{"compound": "Ru deposition on an Ru(0001) substrate by thermal ALD with sequential exposures to RuO4 and then H2", "system": "doses: 10 Pa for 2 s then 100 Pa for 10 s, with 5 s purges", "method": "a mean-field microkinetic model on r²SCAN+rVV10//rev-vdW-DF2 (worse than guessing on published processes)", "remark": "this model missed its lab check; self-limited growth", "net Ru growth per cycle (100 °C) [atoms/nm²]": 0.71, "net Ru growth per cycle (200 °C) [atoms/nm²]": 1.5, "net Ru growth per cycle (300 °C) [atoms/nm²]": 2.6, "net Ru growth per cycle (400 °C) [atoms/nm²]": 3.2}